Formula	Symmetry	Theory	Result
3R delafossite YCuO2	-	HSE06	theoretical minimum direct energy gap 4.02 eV
Fe4Ni5As5	I-4	r2SCAN	E_f -0.16 eV per atom